Within r2SCAN meta-GGA, Hf on In's site next to a vacancy of In in InGaZnO4 (P2/m) (with its cations ordered, in its lowest form at each charge) (remark: not checked against measurements) is found to have a lowest diagonal component of the elastic dipole tensor in its principal axes, for charge state -2 and a Fermi level at the valence band edge (positive if it swells the crystal) of -4.1 eV, a P2 (principal elastic dipole components ordered P1 ≤ P2 ≤ P3, positive = expansive), q = -2, EF = E_VBM of -1.5 eV and a most positive principal value of the elastic dipole tensor for charge state -2, Fermi level pinned at the VBM (positive for an expansive defect) of -0.4 eV.
A C atom (in a molecule with no bond to the surface; bonded to 2 O and C) of intact adsorbed EtCOOH on OH-terminated α-cristobalite SiO2(101) bearing 4.9 single Si–OH groups per square nanometer (coverage 0.61 per nm²) was studied in HSE06 ΔSCF on r2SCAN+rVV10 geometries (remark: its lab check passed, but had no case like this), where its C 1s XPS peak position on a binding-energy scale zeroed at the adsorbate-free surface's vacuum level and calibrated with one measured line equals 295.13 eV.
Within RPBE, HfO2 (P2_1/c, #14) (baddeleyite structure, axes a < b < c, β = 100°, in tension along [10-1], other stresses relaxed) (remark: not checked against measurements; the functionals may not fail in the same way; the crystal gives way abruptly) is found to have an engineering strain corresponding to the ideal tensile strength of 5.6 %.
the reaction Ru(Cp)* → Ru(cyclo[CCHCHCHCH])* + H* on Ru(0001) was studied in RPBE//rev-vdW-DF2, where its Ea from the adsorbed reactant equals 1.27 eV.
Indium on a lattice site adjacent to an oxygen interstitial defect in diamond cubic Si (charge 0, spin 1/2, about Cs symmetry, nucleus: Si with 4 Si at 2.35 to 2.37 Å, 3.73 Å from the atom with the most spin, mean of 2 alike) was studied in PBEsol on HSE06 geometries (remark: the isotropic part lacks core polarization), where its Si-29 contact hyperfine constant equals -15.0 MHz and its A_dip(²⁹Si) (A∥ = A_iso + 2A_dip) equals -4.11 MHz.